Q: What does DD-PBE0 on HSE06 geometries give for an Y–B defect pair (YHf–BSi) in hafnon (hafnium(IV) silicate) (charge -1, spin 1/2, about Cs symmetry, nucleus: Y with 8 O at 2.22 to 2.44 Å, part of the defect, 2.44 Å from the atom with the most spin) (remark: the isotropic part lacks core polarization)?
A: The isotropic part of the ⁸⁹Y hyperfine tensor is -11.0 MHz and the ⁸⁹Y dipolar hyperfine coupling constant T (A∥ = A_iso + 2T) is -2.80 MHz.

Task: estimate the r2SCAN-D4/SMD//B3LYP-D4 result for the aqueous cleavage of the Si-Si bond of SiH2(NH2)-SiH3 (a cluster model of silicon-rich nitride) by HF (3 further explicit waters, etchant at 1 mol/L, associative path) (remark: this method missed its lab check; in ωB97M-V/SMD it lies below a neighboring minimum, so is no barrier from that side; a structure keeps a stray imaginary mode).
Answer: ΔG_TS2 relative to the free reactants (Si-O bond forming, T = 25 °C) 4.1 kJ/mol

Q: What does rev-vdW-DF2//r2SCAN+rVV10 give for the etch step (*GeH)(*Si)2SiH + H2O2(g) → (*GeH)(*Si)SiH(OH) + *Si(OH) (H2O2 breaking the Si-Si back bond) on (2×1)-reconstructed Si0.5Ge0.5(100) surface with each dimer atom terminated by one hydrogen atom (Si site with initial bond lengths Si–H 1.49 Å, Si–Si 2.35 and 2.36 Å, Si–Ge 2.46 Å, cleavage of the 2.36 Å bond, 1.22 nm² surface cell) (remark: not checked against measurements; one random arrangement of the alloy)?
A: The product energy relative to the separated reactants is -3.98 eV.

Q: What does r2SCAN+rVV10 give for perovskite BaTiO3 with 1 Bi for Ba and 1 Li for Ba in 8 formula units (lowest arrangement found, stress-free, space group P4mm) (remark: not checked against measurements)?
A: The fractional contribution of oxygen to the valence band edge is 0.99 and the CBM Ti fraction is 0.97.

Task: estimate the harmonic transition-state theory on r2SCAN+rVV10//rev-vdW-DF2 result for Cl transfer from adsorbed SiCl2CH3 to the Ni/Si-terminated NiSi(010) surface (unit cell with b < a < c) to give SiClCH3* and Cl* (remark: the same calculation in rev-vdW-DF2 missed its lab check on barriers).
Answer: log10 k_fwd (s⁻¹) at 200 °C 8.7, log10 k_fwd (s⁻¹) at 300 °C 9.4, log10 k_fwd (s⁻¹) at 400 °C 9.9 and log10 of the reverse rate coefficient in s⁻¹ per surface site at 300 °C, for unit coverages of the reacting species 2.7

Q: What does rev-vdW-DF2 give for the band of the Ge-C stretch of CH3 bonded to Ge (one mode per cell) at the reacting site after the step SiH3CH3(g) → SiH3* + CH3* (at the two atoms of one dimer (bare Ge and bare Ge)) on (001) face of silicon (2×1 structure, rest of the surface covered with H) (A_cell = 2.4 nm²) (remark: the product may have lower forms)?
A: The band position (harmonic approximation) is 546 cm-1.

Q: What does ωB97M-V//ωB97X-D3(BJ) give for gaseous MgCp(SiMe3) (name: (cyclopentadienyl)(trimethylsilyl)magnesium) (remark: the ion is at best metastable)?
A: The Mg 3s character of the excess-electron orbital in the relaxed anion is 40 %, the Si 3p character of the excess-electron orbital in the relaxed anion is 8 %, the Si 3s character of the excess-electron orbital in the relaxed anion is 7 %, the C 2p character of the excess-electron orbital in the relaxed anion is 5 %, the contribution from outside the free atoms' occupied shells to the extra electron's orbital in the optimised anion is 38 % and the r_rms (added-electron orbital, anion at its optimized geometry) is 3.1 Å.

Task: estimate the r2SCAN result for Sr on In's site in InAl3As4 (P-43m) (an ordered alloy) (remark: the spin is unsure).
Answer: unpaired electron number in the q = 0 state 1 and unpaired electron number in the q = -1 state 0.0

Q: What does r2SCAN give for an O atom (bonded to 2 Ga and 1 Zn; 2.95 Å from the defect) at interstitial H (charge -1; as H on metal; nearest metals Zn at 1.5 Å, Zn at 2.0 Å, Zn at 2.7 Å, Zn at 2.8 Å and Zn at 3.0 Å) in amorphous GaZnO_x (Ga/Zn = 1/5) (remark: such values missed their lab check; a learned potential made the glass; usually not the lowest form at this charge)?
A: The ¹⁷O quadrupole coupling constant (C_Q) is 5.21 MHz and the asymmetry η_Q of the quadrupole coupling tensor is 0.66.

Q: What does DD-PBE0 on HSE06 geometries give for antisite In on the P sublattice (InP) in zinc blende indium monophosphide (q = 0, S = 1, approx. C3v)?
A: The total spin population on the In atoms is 1.24 electrons and the total spin population on the P atoms is 0.76 electrons.

Q: What does RPBE give for PH3 adsorbed on bare Ni(100) (coverage 1.04 per nm², intact) (remark: the same calculation in r2SCAN+rVV10 missed its lab check; at best metastable, as a reacted form is lower in r2SCAN+rVV10)?
A: The adsorption energy, defined as E(adsorbate/surface) − E(surface) − E(free adsorbate) is -0.92 eV.

Q: What does r2SCAN+rVV10//rev-vdW-DF2 give for HCOOH* → HCOO* + H* on Ir(211) at a MeCp precoverage of 1.6 nm⁻² (lateral cell area: 1.82 nm²) (remark: not checked against measurements)?
A: The Δ_rE for separately adsorbed species is -1.39 eV.

Q: What does HSE06 give for an O vacancy near the interface of amorphous Y2O3 on amorphous SiO2 (4.3 Å into the amorphous SiO2 from interface 1, at a site bonded to 2 Si) (remark: one site in one model; this method missed its lab check)?
A: The isotropic Si-29 hyperfine coupling constant of the atom with the largest spin density, charge state +1 is -1160.7 MHz.

Q: What does HSE06 give for C on O's site next to Ti on Hf's site in HfZrO4 (Pc) (an ordered alloy, in its lowest form at each charge) (remark: not checked against measurements)?
A: The lowest diagonal component of the elastic dipole tensor in its principal axes, for charge state +2 and a Fermi level at the valence band edge (positive if it swells the crystal) is -5.3 eV, the middle of the three eigenvalues of the elastic dipole P, charge state q = +2, Fermi level pinned at the VBM, P > 0 for expansion is 0.3 eV and the highest elastic dipole principal value for the defect with charge +2, Fermi level at the top of the valence band (expansion positive) is 5.2 eV.

Q: What does ωB97M-V//ωB97X-D3(BJ) give for the gas-phase adduct of AlH(CH3)(NH2) with NH3 preceding protonolysis to AlH(NH2)2 and CH4 (spin-zero state) (remark: not checked against measurements)?
A: The ΔH_298 with respect to the isolated reactants is -85.9 kJ/mol.

Q: What does PBE0-D3(BJ)/SMD//B3LYP-D4 give for the aqueous cleavage of the Si-Ge bond of Si(OH)3-Ge(GeH3)3 (a cluster model of SiGe) by water (3 further explicit waters, in pure water, associative path) (remark: this method missed its lab check)?
A: The Gibbs free energy of association of the separated reactants into the reactant complex at 25 °C is -1.7 kJ/mol, the ΔG‡(TS1) vs. separated reactants (Si–O formation, 25 °C) is 55.6 kJ/mol, the Gibbs free energy of the first intermediate (adduct) relative to the separated reactants at 25 °C is 48.4 kJ/mol, the ΔG‡(TS2) with respect to the separated reactants for Si–Ge bond scission at 25 °C is 61.8 kJ/mol, the Gibbs free energy of the second intermediate (bond cleaved, new group on the central atom) relative to the separated reactants at 25 °C is 37.3 kJ/mol and the ΔG‡ for H transfer via TS3 measured from the separated reactants at 25 °C is 59.7 kJ/mol.

Q: What does PBEsol give for substitutional B on the Se site (BSe) in zinc blende ZnSe (F-43m) (charge state -1, 2 unpaired electrons) (remark: its small supercell probably lowers the symmetry; from a small supercell, whose images affect the defect strongly; one k-point may split these falsely by several percent)?
A: The on-site force constant of B along the softest direction is 6.5 eV/Å², the on-site force constant of B along the intermediate principal axis is 6.6 eV/Å² and the on-site spring constant k_max of boron in the direction of greatest stiffness is 13.0 eV/Å².

Q: What does rev-vdW-DF2 give for Al(CH3CH(CH2)CH3)2I* on D0₂₃-ZrAl3(110) (Al-terminated) (remark: this method missed its lab check; some starts fell apart, so it may be short-lived)?
A: The energy of adsorption (negative = exothermic) is -1.64 eV and the E_form using solid Al and CH4, HI and H2 gases as references is 2.46 eV.

Task: estimate the LAK with a full core hole on r2SCAN geometries result for an O atom (neighbours Ga at 1.86 Å (which has 4 O), Zn at 2.02 Å (4 O), In at 2.24 Å (5 O), In at 2.43 Å (6 O); 2.14 Å from the defect) at an O vacancy (charge +2; the missing O was bonded to 2 In and 1 Ga; nearest metals In at 2.0 Å, Ga at 2.1 Å, In at 2.7 Å, Zn at 3.1 Å and Ga at 3.1 Å) in a-In–Ga–Zn–O with cation ratio In:Ga:Zn = 4:1:1 (1 eV broadening applied, energy calibrant: measured ZnO peak) (remark: not checked against measurements; a learned potential made the glass).
Answer: O K-edge absorption cross section at the 1st of 4 peaks 0.92 Mb, absolute height of the 2nd of 4 peaks in the oxygen K-edge absorption spectrum 0.91 Mb, O K-edge absorption cross section at the 3rd of 4 peaks 0.79 Mb and O K-edge absorption cross section at the 4th of 4 peaks 0.37 Mb

Q: What does r2SCAN give for the polar Pca2₁ phase of ZrO2 with 6.25 cat.% Ba and 12.5 cat.% Nb (stress-free, one SQS (Zr26Nb4Ba2O64), homogeneous switching, polar layers become spacers and spacers become polar) (remark: not checked against measurements)?
A: The polarization switching barrier is 28.2 meV per formula unit, the total energy change on polarization reversal with the dopant configuration frozen is -11.9 meV per formula unit and the spontaneous polarization P_s (half the switched charge along c) is 46.1 μC/cm².

Q: What does r2SCAN give for one H atom captured by the Ta monovacancy in TaSi2 (tantalum disilicide) (P6222) (2 Si and 1 Ta around the hydrogen atom)?
A: The H Bader charge is -0.54 e and the hydrogen atomic volume V from Bader partitioning is 5.2 Å³.

Task: estimate the HSE06 result for a B interstitial defect (B_i) in zinc blende cadmium(II) telluride (F-43m) (at the energy minimum of the migration path) (remark: not checked against measurements).
Answer: lowest diagonal component of the elastic dipole tensor in its principal axes, for charge state +3 and a Fermi level at the valence band edge (positive if it swells the crystal) 15.9 eV, middle of the three eigenvalues of the elastic dipole P, charge state q = +3, Fermi level pinned at the VBM, P > 0 for expansion 15.9 eV and highest elastic dipole principal value for the defect with charge +3, Fermi level at the top of the valence band (expansion positive) 17.4 eV

Q: What does B2GP-PLYP-D3(BJ)//ωB97X-D3(BJ) give for e⁻ + Y(i-Pr)Cl2 → [Y(i-Pr)Cl2]⁻* → YCl2 + i-Pr⁻, gas phase (remark: not checked against measurements)?
A: The thermochemical threshold at 0 K is 2.89 eV.

Q: What does LAK ΔSCF on r2SCAN geometries give for the nearest metal to an H on metal at an O vacancy holding one H (charge +1) in amorphous InGaO_x (In/Ga = 3/1) (remark: not checked against measurements; a learned potential made the glass; some sites aren't minima in HSE06; some sites include a lasting rearrangement of the glass)?
A: The Ga 2p binding energy shift scatter (1σ, 10 sites where the selected atom is Ga) is 0.22 eV.